Computed values

Q: What does r2SCAN molecular dynamics give for one impact of a neutral 25 eV He atom on rearranged amorphous Si$_3$N$_4$ with F and NH (incident along the normal, aimed at a point 0.1 Å from the highest Si atom, on a line that passes 0.69 Å from F 0.6 Å above the top and 0.10 Å from Si 0.8 Å below the top, slab at 0 K) (remark: not checked against measurements; one trajectory, not a mean; a learned potential made the glass)?
A: The number of lost slab bonds between the atoms that remain, after relaxing is 2 and the new-bond count of the slab between retained atoms, after relaxing is 2.

Task: estimate the HSE06 on r2SCAN geometries result for the recoil ejection of HfCl from the surface of amorphous HfO2 with 6.7 OH per nm², then modified (OH replaced by Cl: 5.0 per nm²) (kick along the outward normal to the group HfCl as a whole, which has 3 Hf-O and 2 Hf-Cl bonds to the surface and whose Hf lies 2.36 Å below the highest atom, 1.19 nm² cell at 0 K) (remark: not checked against measurements; a learned potential made the glass).
Answer: energy to remove a neutral HfCl fragment to infinity without any relaxation 18.75 eV

Task: estimate the r2SCAN+rVV10//rev-vdW-DF2 result for the reaction Ru(Me-amd)2(CO)2* → Ru(Me-amd)2(CO)* + CO* on Ru(0001) precovered with 5.0 H per nm² (1.59 nm² cell, Me-amd: N,N'-dimethylacetamidinate) (remark: the same calculation in rev-vdW-DF2 missed its lab check on clean surfaces' barriers; the search may have missed a lower arrangement of the layer).
Answer: forward barrier E$_a$,fwd, referenced to the adsorbed reactant 0.28 eV and apparent activation barrier, referenced to the gas-phase reactant -5.04 eV

Q: What does PBEsol give for S diffusion in bulk Ir (remark: the same calculation in r2SCAN missed its lab check)?
A: The activation energy for diffusion (including any defect formation energy) is 3.02 eV.

Q: What does PBEsol ΔSCF on r2SCAN+rVV10 geometries give for a C atom (bonded to 3 H and O) of intact adsorbed MeOH on clean wurtzite ZnO(10$\bar{1}$0) (coverage 0.75 per nm²) (remark: not checked against measurements)?
A: The shift in carbon 1s binding energy from that of C bonded to 3 H and O in methanol vapor is -0.81 eV.

Q: What does LAK on r2SCAN geometries give for a Zn atom (bonded to 4 O; 3.48 Å from the defect) at an O vacancy (charge +2; the missing O was bonded to 2 Ga and 2 Zn; nearest metals Zn at 2.1 Å, Ga at 2.2 Å, Ga at 2.5 Å, Zn at 2.6 Å and Zn at 3.1 Å) in non-crystalline Ga-Zn oxide of metal composition Ga:Zn = 1:2 (remark: such values missed their lab check; a learned potential made the glass; includes a lasting rearrangement of the glass)?
A: The ⁶⁷Zn NQCC (C_Q) is 32.7 MHz.

Task: estimate the PBEsol on HSE06 geometries result for Cr on La's site in hexagonal La2O3 (space group P-3m1) (charge +1, spin 1, about C3v symmetry, nucleus: O with 1 Cr at 1.77 Å and 3 La at 2.62 to 2.69 Å, 1.77 Å from the atom with the most spin, mean of 3 alike).
Answer: isotropic hyperfine parameter a for ¹⁷O 1.76 MHz, ¹⁷O anisotropic HFCC A$_{aniso}$ (A∥ = A$_{iso}$ + 2A_aniso) -5.77 MHz, C$_Q$(¹⁷O) -2.08 MHz and net unpaired spin inside the atomic Voronoi polyhedron 0.035 electrons

Q: What does DD-PBE0 on r2SCAN geometries give for an interstitial Sc atom in OSG (SiCOH) with two methyl groups per three Si atoms (Fermi level at mid-gap) (remark: not checked against measurements; the glass is a bond-switching model; a higher charge may be more stable)?
A: The charge state with the lowest formation energy is 1 e.

Task: estimate the PBEsol result for Co substituting for Si at the coincidence interface of tetragonal MoSi2(110) with Ti-terminated TiN(111) (one solute atom per 0.71 nm², matched at 4:9 surface cells, rotated by 0.1°, TiN strained by 0.9% and 0.6%) (remark: not checked against measurements; an idealized interface, with no sites tried inside the TiN).
Answer: solute segregation energy to the energetically preferred site from a substitutional site in bulk MoSi$_2$ (negative if bound) -1.09 eV

Task: estimate the PBEsol result for the band of the Si-O stretch of O bonded to Ir and Si (mixed with the rock of CH2 bonded to two C; 2 modes per cell) at the reacting site after the step O-H* + Ir(EtCp)(cod) → O-Ir(cod)* + EtCpH (cod = 1,5-cyclooctadiene) on α-cristobalite SiO$_2$(101) with a single-silanol density of 4.9 nm⁻² (1.6 nm² cell) (remark: not checked against measurements; another conformer than in r2SCAN+rVV10; the product may have lower forms; rough, from few k-points).
Answer: in-plane infrared intensity I$_x$ + I$_y$ per cell 170 km/mol

Q: What does HISS give for Hf$_{Ge}$ in quartz-type germanium(IV) oxide (net spin 1 μB at charge +1 and 0 μB at charge 0) (remark: such values missed their lab check)?
A: The effective mode energy in charge state +1, one-dimensional +1/0 configuration coordinate is 25 meV, the Franck–Condon shift d$_{FC}$ in charge state 0, from the geometry of charge state +1 is 1.61 eV, the S (q = 0, from the q = +1 geometry) is 42, the effective mode energy in charge state 0, one-dimensional +1/0 configuration coordinate is 34 meV and the photoluminescence linewidth at 0 K for recombination of a conduction-band electron with the defect in charge state +1 is 0.60 eV.

Task: estimate the harmonic transition-state theory on RPBE//rev-vdW-DF2 result for the elementary step Hf(NH$_2$)I$_3$* → Hf(NH$_2$)I$_2$* + I* at the Hf/N-terminated (100) surface of HfN.
Answer: log10 k$_{fwd}$ (s⁻¹) at 200 °C 6.9, log10 k$_{fwd}$ (s⁻¹) at 300 °C 7.9, log10 k$_{fwd}$ (s⁻¹) at 400 °C 8.6 and common logarithm of the rate constant of the back reaction in s⁻¹ per site, at 300 °C and unit coverages 9.7

Q: What does optB88-vdW//rev-vdW-DF2 give for the reaction AlH(EtCp)* → Al(EtCp)* + H* on Al-terminated Ni2Al3(10-11) (remark: this method puts whole depositions too far uphill)?
A: The reaction energy for separately adsorbed reactants and products is -0.22 eV.

Q: What does ωB97X-D3(BJ) give for gaseous CuF(hfac)⁺ (triplet, cation of: fluoro(hexafluoroacetylacetonato)copper) (remark: a ground state's spin is unsure)?
A: The copper–fluorine distance (centre to ligand) is 1.709 Å, the center-to-ligand d$_{min}$(Cu–O) is 1.937 Å, the longest Cu(center)–O(ligand) distance is 2.012 Å, the θ$_{min}$(F–Cu–O) is 105 °, the maximum F-Cu-O angle is 164 ° and the oxygen–copper–oxygen angle is 90 °.

Task: estimate the PBEsol on r2SCAN geometries result for interstitial F (2.4 Å into the orthorhombic Hf0.5Zr0.5O2 from the electrode's outer plane that the polarization points towards; nearest its centre are F at 0.0 Å, Hf at 2.1 Å and Hf at 2.1 Å) in a stack of TiN(111)/Hf$_{0.5}$Zr$_{0.5}$O$_2$ (orthorhombic)/TiN(111) + 5.6 O/nm² (remark: atoms' shifts narrowly missed their lab check; one small model of the interface; the oxide has a head-to-head domain wall).
Answer: defect-induced Ti 2p BE shift in the initial-state approximation (one atom, 3.2 Å from the defect center) 0.08 eV, defect-induced Hf 4f BE shift in the initial-state approximation (one atom, 3.3 Å from the defect center) -0.19 eV and defect-induced Ti 2p BE shift in the initial-state approximation (one atom, 3.4 Å from the defect center) 0.09 eV

Task: estimate the HSE06 on r2SCAN geometries result for an O atom (bonded to 2 In and 2 Zn; 3.76 Å from the defect) at an O vacancy holding two H (charge +2; as one H on metal and a hydroxyl; the missing O was bonded to 3 In; nearest metals In at 2.0 Å, In at 2.1 Å, In at 2.3 Å, Zn at 3.4 Å and In at 3.6 Å) in non-crystalline In-Zn oxide of metal composition In:Zn = 5:1 (remark: such values missed their lab check; a learned potential made the glass).
Answer: C_Q(¹⁷O) 1.43 MHz

Q: What does HISS give for W$_{Si}$ in 3C-carborundum (net spin 1 μB at charge +1 and 2 μB at charge 0) (remark: such values missed their lab check)?
A: The vertical PL energy, conduction band electron captured by the defect at q = +1 is 0.44 eV, the vertical excitation energy from the defect level to the CBM, initial charge state 0 is 1.14 eV, the vertical emission energy for radiative capture of a hole by the defect in charge state 0 is 1.61 eV and the vertical excitation energy from the VBM to the defect level, initial charge state +1 is 2.32 eV.

Q: What does HSE06 give for Pt$_{i}$ in alpha-aluminum(III) oxide (net spin 0 μB at charge 0 and 1 μB at charge -1, in a metastable form at charge 0) (remark: one charge is never the lowest (negative U); one vibration describes it poorly; such values missed their lab check)?
A: The S (q = 0, from the q = -1 geometry) is 53, the effective mode energy in charge state 0, one-dimensional 0/-1 configuration coordinate is 21 meV, the effective mode energy in charge state -1, one-dimensional 0/-1 configuration coordinate is 25 meV and the photoluminescence linewidth at 0 K for recombination of a valence-band hole with the defect in charge state -1 is 0.54 eV.

Q: What does r2SCAN + harmonic transition-state theory give for O migration by the interstitial mechanism in W2C (space group P-31m) (in the fastest direction, within the (001) plane) (remark: not checked against measurements; most of the impurity would be trapped at vacancies, so a measured diffusivity would be lower)?
A: The log₁₀ D (D in m²/s) at 100 °C is -20.8, the log₁₀ D (D in m²/s) at 400 °C is -14.6, the log₁₀ D (D in m²/s) at 800 °C is -11.6, the effective activation energy of diffusivity, −k$_B$ d(ln D)/d(1/T), at 400 °C is 1.05 eV and the log10 of the diffusion pre-exponential factor D$_0$ (m²/s) at 400 °C is -6.7.

Task: estimate the ωB97M-V/SMD//B3LYP-D4 result for aqueous Zr-O scission with HF as the etching species (Zr(OH)$_3$-OZr(OH)$_3$ cluster for ZrO$_2$) (4 further explicit waters, etchant at 1 mol/L, a path on which the metal first binds the new group) (remark: this method missed its lab check; includes the metal's uptake of water; the metal may hold too few waters; forms with a further bridge, which can be much lower, were left out).
Answer: free-energy change from the separated reactants to the third intermediate at 25 °C (scissile bond intact, incoming non-water group coordinated to the metal) -89.2 kJ/mol, ΔG$_{TS4}$ relative to the sum of the isolated reactants (Zr-O scission, T = 25 °C) -87.1 kJ/mol and product-complex free energy at 25 °C, referenced to the free reactants -115.7 kJ/mol

Q: What does r2SCAN give for an O atom (bonded to 1 In and 2 Ga; to 2 In and 2 Ga without the defect; 3.05 Å from the defect) at an O vacancy holding one H (charge +1; as H on metal; the missing O was bonded to 2 In and 1 Ga; nearest metals Ga at 1.8 Å, In at 2.1 Å, In at 2.6 Å, In at 3.2 Å and In at 3.7 Å) in In-Ga-Zn oxide (amorphous, 3:1:1 metal atomic ratio) (remark: not checked against measurements; a learned potential made the glass; without the cell's charged background, about 0.2 eV higher per unit of positive charge; with the core hole its sign may differ)?
A: The initial-state O 1s core-level binding energy shift relative to the O average in the defect-free film is 0.59 eV and the initial-state ΔBE(O 1s) vs. the same atom without the defect is -0.01 eV.

Q: What does LAK ΔSCF on r2SCAN geometries give for an O atom (neighbours Zn at 1.84 Å (which has 4 O), Ga at 1.96 Å (4 O), In at 2.11 Å (5 O), Zn at 2.16 Å (5 O); 2.35 Å from the defect) at interstitial H (charge -1; as H on metal; nearest metals Ga at 1.8 Å, In at 2.1 Å, Ga at 2.5 Å, Zn at 2.6 Å and Ga at 2.6 Å) in In-Ga-Zn oxide (amorphous, 1:3:2 metal atomic ratio) (remark: not checked against measurements; a learned potential made the glass; usually not the lowest form at this charge; without the cell's charged background, about 0.2 eV higher per unit of positive charge)?
A: The E$_B$(O 1s) − ⟨E$_B$(O 1s, defect-free film)⟩ is -0.75 eV.

Q: What does r2SCAN+rVV10 give for Al,W-codoped polar orthorhombic HfO$_2$ (Pca2₁) with 6.25% Al and 3.12% W on the cation sites (stress-free, one quasi-random Hf29Al2WO64 cell, lowest unconstrained path found for polarization reversal in 32 formula units) (remark: not checked against measurements)?
A: The polarization switching barrier is 38.9 meV per formula unit.

Q: What does ωB97M-V/C-PCM//B3LYP-D4 give for the aqueous cleavage of the Si-O bond of Si-OH at a corner of the cube Si8O12, whose other corners bear H (a cluster model of SiO2) by water (helped by H3PO4) (3 further explicit waters, etchant at 1 mol/L, an alternative to the lowest path found, associative path) (remark: this method missed its lab check)?
A: The Gibbs free energy of activation ΔG‡ at 25 °C for the greatest climb from the reactants or any previously reached minimum is 87.6 kJ/mol.